Computed values

compound; system; theory; remark; thermochemical threshold Eth(0 K) [eV]
the gas-phase ion-pair formation e⁻ + GeH2(NH2)2 → GeH2(NH2)⁺ + NH2⁻ + e⁻; -; ωB97M-V//ωB97X-D3(BJ); not checked against measurements; 9.71
the gas-phase dissociative ionization e⁻ + SiMe2(OEt) → SiMe(OEt) + CH3⁺ + 2 e⁻; -; r2SCAN-D4//ωB97X-D3(BJ); not checked against measurements; 12.45
gas-phase dissociative ionization e⁻ + Ir(hfac)(C2H4)2 → Ir(C2H4)2⁺ + hfac + 2 e⁻; hfac: hexafluoroacetylacetonato; PBE0-D3(BJ)//ωB97X-D3(BJ); "not checked against measurements; a ground state's spin is unsure"; 11.49
gas-phase dissociative electron attachment e⁻ + BMe(NH2) → BMe + NH2⁻; -; ωB97M-V//ωB97X-D3(BJ); not checked against measurements; 3.82
the gas-phase ion-pair formation e⁻ + InH2(NH3) → InH2⁻ + NH3⁺ + e⁻; -; PBE0-D3(BJ)//ωB97X-D3(BJ); not checked against measurements; 9.29
electron-induced loss of a singly charged fluorine cation from gas-phase GeFBr₃ leaving neutral GeBr₃ and 2 free electrons; -; B2GP-PLYP-D3(BJ)//ωB97X-D3(BJ); not checked against measurements; 22.29
dipolar dissociation (DD) channel e⁻ + GaCl(OH)₂ → [OH]⁻ + [GaCl(OH)]⁺ + e⁻ (gas phase); -; ωB97M-V//ωB97X-D3(BJ); not checked against measurements; 10.49
gas-phase ion-pair formation e⁻ + TiCl3(StBu) → TiCl2(StBu)⁺ + Cl⁻ + e⁻; -; PBE0-D3(BJ)//ωB97X-D3(BJ); not checked against measurements; 7.83
electron-impact ion-pair formation from gas-phase Ni(C₂H₄) giving C₂H₄⁺ + Ni⁻; -; r2SCAN-D4//ωB97X-D3(BJ); not checked against measurements; 10.74
gas-phase DEA channel GeCl(NH₂)₃ + e⁻ → GeCl(NH₂)₂⁻ + NH₂; -; ωB97M-V//ωB97X-D3(BJ); not checked against measurements; 1.20
gas-phase ion-pair formation e⁻ + GeMe(OMe)3 → GeMe(OMe)2⁺ + OCH3⁻ + e⁻; -; B2GP-PLYP-D3(BJ)//ωB97X-D3(BJ); not checked against measurements; 9.02
gas-phase ion-pair formation e⁻ + AlH3(PMe3) → AlH2(PMe3)⁺ + H⁻ + e⁻; -; PBE0-D3(BJ)//ωB97X-D3(BJ); not checked against measurements; 8.14
the gas-phase dissociative electron attachment e⁻ + GeMe3(CF3) → GeMe2(CF3)⁻ + CH3; -; PBE0-D3(BJ)//ωB97X-D3(BJ); not checked against measurements; 1.47
gas-phase dissociative ionization e⁻ + TiCl(OMe)2 → Ti(OMe)2 + Cl⁺ + 2 e⁻; -; B2GP-PLYP-D3(BJ)//ωB97X-D3(BJ); not checked against measurements; 17.79
reaction V(OH)₄(g) + e⁻ → V(OH)₃(g) + OH⁻(g); -; CCSD(T)//ωB97X-D3(BJ); "not checked against measurements; some of this molecule's thresholds have a large triples correction"; 2.26
electron-induced loss of a singly charged iodine cation from gas-phase SiOI₂ leaving neutral SiOI and 2 free electrons; -; ωB97M-V//ωB97X-D3(BJ); not checked against measurements; 12.94
the gas-phase dissociative electron attachment e⁻ + SiMe2Et → SiMeEt + CH3⁻; -; ωB97M-V//ωB97X-D3(BJ); not checked against measurements; 2.51
gas-phase ion-pair formation e⁻ + SnF4(thf) → SnF3(thf)⁺ + F⁻ + e⁻; thf: tetrahydrofuran; B2GP-PLYP-D3(BJ)//ωB97X-D3(BJ); not checked against measurements; 8.77
gas-phase ion-pair formation e⁻ + RuMeF → RuF⁺ + CH3⁻ + e⁻; -; ωB97M-V//ωB97X-D3(BJ); not checked against measurements; 10.60
electron-induced loss of a singly charged fluorine cation from gas-phase XeF₂ leaving neutral XeF and 2 free electrons; -; PBE0-D3(BJ)//ωB97X-D3(BJ); not checked against measurements; 19.62
electron-attachment-induced fragmentation of vapor-phase WH₅ into WH₄⁻ and neutral H; -; B2GP-PLYP-D3(BJ)//ωB97X-D3(BJ); not checked against measurements; 1.41
electron-attachment-induced fragmentation of vapor-phase CH₃CCl₃ into CH₃CCl₂⁻ and neutral Cl; parent molecule: 1,1,1-trichloroethane; CCSD(T)//ωB97X-D3(BJ); not checked against measurements; 1.83
gas-phase dissociative ionization e⁻ + SiBr(NMe2)2 → Si(NMe2)2 + Br⁺ + 2 e⁻; -; B2GP-PLYP-D3(BJ)//ωB97X-D3(BJ); not checked against measurements; 13.91
electron-impact fragmentation of CrOBr₂ gas into the cation CrBr₂⁺ and the atomic anion O⁻; -; ωB97M-V//ωB97X-D3(BJ); "not checked against measurements; unsure, as CCSD(T) disagrees"; 12.43